First-principles data

[r2SCAN on HSE06 geometries] 4H-silicon carbide, complex of arsenic incorporated on the silicon sublattice and magnesium incorporated on the silicon sublattice, 4H polytype, charge 0, spin 1/2, on the quasi-cubic site of Si and the quasi-cubic site of Si, about C1 symmetry, nucleus: As with 4 C at 1.86 to 1.93 Å, part of the defect, 5.01 Å from the atom with the most spin (remark: the isotropic part lacks core polarization; in a test radical the isotropic part was over 25% off the all-electron value): ⁷⁵As isotropic hfcc = 0.98 MHz, b(⁷⁵As) (anisotropic hf term, A∥ = a + 2b) = 1.34 MHz
[DD-PBE0 on HSE06 geometries] zinc-blende GaAs (F-43m), As on Ga's site next to Te on As's site, charge 0, spin 1/2, about C3v symmetry, nucleus: As with 3 Ga at 2.44 to 2.45 Å and 1 As at 2.51 Å, 2.51 Å from the atom with the most spin, mean of 3 alike (remark: the isotropic part lacks core polarization): ⁷⁵As isotropic hfcc = 105 MHz, b(⁷⁵As) (anisotropic hf term, A∥ = a + 2b) = 29.0 MHz